DFT results

1. Al2IrCr (Fm-3m): DFT (r2SCAN) wavelength (dip in reflectance) 520 nm, reflectance (dip in reflectance) 38 %
2. CaLi2GeO4 (I-42m): DFT (r2SCAN) electron density of states mass 0.49 m_e, effective density of conduction states at 300 K 8.6e+18 per cm³, distance to the next conduction band 1.84 eV, hole mass 2.9 m_e, hole density of states mass 2.7 m_e, effective density of valence states at 300 K 1.1e+20 per cm³
3. Sn2MnZr3Hf3 (P-62m): DFT (r2SCAN) field gradient Vzz (Hf) 14.6 ×10²¹ V/m², field gradient's asymmetry (Hf) 0.04, quadrupole coupling size (Hf) 1188 MHz, highest NQR line (Hf) 255 MHz, field gradient Vzz (Zr) -1.90 ×10²¹ V/m², field gradient's asymmetry (Zr) 0.72
4. AcSrAsSe (R3m): hybrid DFT (HSE06) calculated least direct gap 1.76 eV, calculated band gap with spin-orbit coupling 1.39 eV, calculated least direct gap with spin-orbit coupling 1.68 eV
5. CaBaLi2P2 (P-3m1): hybrid DFT (HSE06) calculated least direct gap 1.72 eV, calculated band gap with spin-orbit coupling 1.37 eV
6. SnIn3Y2 (Pmm2): DFT (r2SCAN) resistivity times mean free path along worst axis 34.6 ×10⁻¹⁶ Ω m²
7. CuPt6Fe (Fm-3m): DFT (r2SCAN) volume 15 Å³ per atom
8. Fe7Co (C2/m): DFT (r2SCAN) mean Bader basin volume (Fe) 11.5 Å³, mean Bader basin volume (Co) 12.0 Å³
9. Rh2PtNa2Se6 (C2/m): DFT (r2SCAN) mean Bader basin volume (Na) 10.1 Å³, mean Bader basin volume (Pt) 17.9 Å³, mean Bader basin volume (Rh) 15.7 Å³, mean Bader basin volume (Se) 29.2 Å³
10. Mn5Ca3Cl16 (Cm): r2SCAN+U+rVV10 magnetisation 0.098 T
11. GaZn6Ca12 (Im-3): DFT (r2SCAN) volume 30 Å³ per atom
12. AgAu3ZnGa (P21/m): DFT (r2SCAN) formation energy -0.1 eV per atom